monoclinic Sb$_3$Al$_2$N$_3$P$_2$ (No. 8) | PET-OMat-S (machine-learned potential) | bulk modulus B$_0$ 44 GPa
tetragonal Pb$_2$B$_2$SiO$_7$ (No. 113), on the lattice of Ca2B2SiO7 | DFT (PBEsol) | theoretical energy band gap 3.1 eV
tetragonal In$_4$HgPd (No. 123) | PET-OMat-S (machine-learned potential) | bulk modulus B$_0$ 43 GPa
VNb3C2N2 (P3m1) | r2SCAN meta-GGA | density of electronic states g(E) within roughly 0.2 eV on either side of the Fermi level 0.572 states/eV per atom | Voigt–Reuss–Hill shear modulus 163.8 GPa | E$_{Hill}$ 415.8 GPa | elastic constant C$_{11}$ 534.2 GPa | elastic constant C$_{12}$ 191.9 GPa | elastic constant C$_{13}$ 120.7 GPa
orthorhombic Al$_4$In$_3$As$_6$Sb (No. 44) | BLYP | theoretical energy band gap 0.4 eV
triclinic C$_3$H$_{20}$Cl$_2$N$_2$O$_5$Pt (No. 2), at 2 GPa | HSE06+D3(BJ) | theoretical minimum direct band gap 3.783 eV
tetragonal CaSrTe$_4$ (No. 125) | HSE06 hybrid DFT (remark: doubtful: two programs disagree under PBEsol) | Im(ñ) at 589 nm 0.093
monoclinic Al$_6$Pt$_3$Ni$_2$Co (No. 6), on the lattice of CoNi2Cu3Al6 | PBEsol+DMFT | largest persistent d-electron local moment in the paramagnet 0.361 μ_B | largest instantaneous d-shell magnetic moment 1.339 μ_B | quasiparticle mass renormalization 1.293
tetragonal Al$_3$FeMn$_2$ (No. 123), +2% biaxial strain in the (001) plane | DFT-LDA | net magnetic moment μ 0.0 Bohr magnetons per atom
tetragonal Fe$_2$CaSi$_2$ (No. 139), -2% uniaxial strain along [001] | HSE06 hybrid DFT | theoretical energy band gap 0.0 eV
tetragonal RhIrZrMg (No. 111) | HSEsol+SOC | mean atomic volume 16 Å^3/atom
orthorhombic Ni$_4$Pd$_5$ (No. 71), -2% uniaxial strain along [100] | r2SCAN meta-GGA | mean atomic volume 13 Å^3/atom
hexagonal AlRbAsH (No. 186), on the lattice of RbAlPH | PET-OMAD-S (machine-learned potential) | Voigt–Reuss–Hill shear modulus 25.53 GPa | E$_{Hill}$ 64.91 GPa | elastic constant C$_{11}$ 91.18 GPa | elastic constant C$_{12}$ 47.23 GPa | elastic constant C$_{13}$ 22.84 GPa | elastic constant C$_{33}$ 69.29 GPa
Pt4CoRuCu8 (P2/m) | DFT (PBEsol) | density of electronic states g(E) within roughly 0.4 eV on either side of the Fermi level 0.635 states/eV per atom | spin polarisation of the electronic states near the Fermi level -19.24 % | largest local spin magnetic moment μ$_{spin}$ 1.470 μ_B
TiCoNi2 (P4/mmm), -1% biaxial strain in the (001) plane | DFT (PBEsol) | density of electronic states g(E) within roughly 0.2 eV on either side of the Fermi level 0.742 states/eV per atom | mean Fermi velocity ⟨v$_F$⟩ 2.149 10⁵ m/s | spin polarisation of the electronic states near the Fermi level -53.90 % | largest local spin magnetic moment μ$_{spin}$ 0.495 μ_B | E$_{MCA}$ (positive: easy axis, negative: easy plane) 0.003 meV per atom | MAE density (easy axis if positive) 0.043 MJ/m³
monoclinic germanium disulphide (No. 14), on the lattice of SiS2 | HSE06+D3 | electron effective mass m* 0.70 m0
rhombohedral BiIn$_5$Au$_6$ (No. 155), +4.5% uniaxial strain along [1-100], other dimensions held | r2SCAN+SOC | theoretical energy band gap 0.0 eV
tetragonal Zn$_2$PbSrCl$_8$ (No. 82) | HSE06 hybrid DFT | theoretical minimum direct band gap 5.490 eV | 50th-percentile optical transition energy 9.888 eV
HgMg7S6Se2 (P3m1) | DFT (PBEsol) | elastic constant C$_{33}$ 89.94 GPa | elastic constant C$_{44}$ 14.26 GPa | Poisson's ratio (Hill) 0.363 | longitudinal sound velocity v$_l$ (polycrystalline) 4.973 km/s | speed of sound (shear waves, polycrystal) 2.307 km/s | Θ$_D$ (elastic) 269.1 K
AgLi2InF6 (R3), on the lattice of NaLi2InF6 | evGW0@r2SCAN | theoretical minimum direct band gap 6.001 eV
Zn2HgP6F6 (C2/m) | r2SCAN+rVV10 | bulk modulus B$_0$ 48 GPa
orthorhombic CrZrSb (No. 62), -0.8% uniaxial strain along [010] | r2SCAN+rVV10 | net magnetic moment μ 0.0 Bohr magnetons per atom
tetragonal BAl$_4$P$_4$As (No. 82) | r2SCAN meta-GGA | speed of sound (shear waves, polycrystal) 4.689 km/s | Θ$_D$ (elastic) 581.9 K
orthorhombic carbon dioxide (No. 60), at 4 GPa | mTASK | theoretical minimum direct band gap 9.767 eV
tetragonal Cd$_2$SSe (No. 123) | HSEsol | theoretical minimum direct band gap 1.354 eV
tetragonal Cu$_2$RhTi (No. 139), +1.5% uniaxial strain along [100] | LDA (VWN) | density of electronic states g(E) within roughly 0.2 eV on either side of the Fermi level 0.423 states/eV per atom | mean Fermi velocity ⟨v$_F$⟩ 3.775 10⁵ m/s
tetragonal Ni$_4$CoY$_2$Si$_3$ (No. 115), +2% uniaxial strain along [100] | DFT-LDA | net magnetic moment μ 0.2 Bohr magnetons per atom
Ti3MoAl2 (P4/mmm), at 8 GPa | HSE06 hybrid DFT (remark: doubtful: the run may have ended in a false, metastable or unconverged electronic or spin state) | density of electronic states g(E) within roughly 0.2 eV on either side of the Fermi level 0.348 states/eV per atom
TaNb2Cr2N5 (Imm2) | DFT (PBEsol) | net magnetic moment μ 0.5 Bohr magnetons per atom
orthorhombic Ga$_6$Mn$_5$ (No. 71) | DFT (PBEsol) | E$_{form}$ -0.1 eV atom⁻¹
Mn3CuPtNi7 (Pmmm) | PET-OMat-S (machine-learned potential) | wavenumber of the lowest-lying optical phonon at the Brillouin zone centre (negative if imaginary) 90.07 cm⁻¹
hexagonal Co$_3$V (No. 194), +1.5% biaxial strain in the (0001) plane | HSE06 hybrid DFT | density of electronic states g(E) within roughly 0.4 eV on either side of the Fermi level 0.348 states/eV per atom